Computed values

Task: estimate the r2SCAN result for C2CuNa [P4/mmm].
Answer: enthalpy of formation 0.2 eV/atom